crystal; case; functional; remark; result
reaction Hf(N(CH3)2)3(NH)* → Hf(N(CH3)2)3N* + H* on Hf/N-terminated HfN(100); -; RPBE//rev-vdW-DF2; -; E_TS − E_IS, with the adsorbed reactant as initial state 1.63 eV
amorphous gallium zinc oxide with an atomic Ga:Zn ratio of 5:1; "O atom (bonded to 2 Ga and 1 Zn; 3.75 Å from the defect) at an O vacancy holding one H (charge -1; as H on metal; the missing O was bonded to 3 Ga; nearest metals Ga at 1.6 Å, Ga at 1.7 Å, Ga at 2.1 Å, Ga at 3.2 Å and Ga at 3.6 Å)"; r²SCAN; "not checked against measurements; a learned potential made the glass; metals trap two of the electrons; without the cell's charged background, about 0.2 eV higher per unit of positive charge; with the core hole its sign may differ"; "O 1s binding energy shift in the initial-state approximation, relative to the O mean in the pristine film -0.19 eV; O 1s binding energy shift without final-state effects, relative to the same atom in the absence of the defect -0.09 eV"